[r2SCAN] Nb₂Pd₇ (space group C2/m): average distance from the Pd site to the atoms in its nearest-neighbour shell = 2.806 Å
[PBEsol] Zr2Pd7 (space group C2/m): average distance from the Pd site to the atoms in its nearest-neighbour shell = 2.787 Å